First-principles data

| Formula | Symmetry | Case | Theory | Remark | ⁶⁹Ga isotropic hyperfine coupling [MHz] | Axial hyperfine coupling constant b of ⁶⁹Ga (with A∥ = a + 2b) [MHz] |
|---|---|---|---|---|---|---|
| wurtzite GaN | P63mc | Co on Ga's site, charge +1, spin 5/2, about C3v symmetry, nucleus: Ga with 4 N at 1.93 to 1.99 Å, 3.19 Å from the atom with the most spin, mean of 3 alike | r2SCAN on HSE06 geometries | the isotropic part lacks core polarization; in a test radical the isotropic part was over 25% off the all-electron value | -5.67 | 1.79 |
| zinc-blende GaAs | F-43m | Mn on Ga's site, charge 0, spin 2, about C3v symmetry, nucleus: Ga with 4 As at 2.45 to 2.46 Å, 4.0 Å from the atom with the most spin, mean of 3 alike | PBEsol on HSE06 geometries | the isotropic part lacks core polarization | 16.6 | 0.09 |